DFT results

Task: estimate the HSE06 ΔSCF on r²SCAN+rVV10 geometries result for a surface As atom (bonded to 3 Ga, and to Mo of the adsorbate; 0.3 Å below the adsorbate-free surface's top heavy atom) beside intact adsorbed MoO2Cl2 on bare, unpassivated (110) GaAs (coverage 0.74 per nm²) (remark: its lab check passed, but had no case like this).
Answer: XPS chemical shift of As 3d5/2 from the substrate component 0.35 eV